Computed values

gas-phase dissociation MoO(Me-amd)2⁻ → MoO(Me-amd)⁻ + Me-amd, Me-amd: N,N'-dimethylacetamidinato by ωB97M-V//ωB97X-D3(BJ) (remark: not checked against measurements; a ground state's spin is unsure; the ion is at best metastable; a dipole-bound anion wouldn't show in this basis) -> dissociation energy at 0 K 3.70 eV
BAs (F-43m), in tension along [110], other stresses relaxed by r2SCAN -> transverse strain (along [001], at 15% tensile strain) -3.6 %, transverse strain (along [001], at 17.5% tensile strain) -4.4 %, transverse strain (along [001], at 20% tensile strain) -5.2 %, transverse strain (along [001], at 22.5% tensile strain) -6.1 %, transverse strain (along [001], at 25% tensile strain) -7.1 %, transverse strain (along [001], at 27.5% tensile strain) -8.2 %
α-quartz SiO2 (P3221), B on Si's site next to C on Si's site, charge 0, spin 1/2, about C1 symmetry, nucleus: B with 3 O at 1.36 to 1.37 Å, part of the defect, 3.97 Å from the atom with the most spin by HSE06 -> quadrupole coupling eQVzz/h of ¹¹B 3.36 MHz, field-gradient asymmetry η 0.09, net spin on the atom (in its Voronoi cell) 0.000 electrons
atomic Ta adsorbed on N-terminated ε-TaN(10-11) by RPBE//rev-vdW-DF2 (remark: the same calculation in rev-vdW-DF2 missed its lab check) -> formation energy (against Ta(s)) 1.72 eV